Calculated properties

formula	case	functional	mean length of its Si-Si bonds to the surface (before the kick) [Å]	Si-H bond length within the group (before the kick) [Å]	initial net Bader charge of the group [e]
H-terminated Si(110) (one H per surface Si atom)	recoil ejection of SiH from the surface, kick 50° from the outward normal at a random open azimuth to the group SiH as a whole, which has 3 Si-Si bonds to the surface and whose Si lies 1.22 Å below the highest atom, 1.25 nm² cell at 0 K	r²SCAN	2.34	1.49	-0.07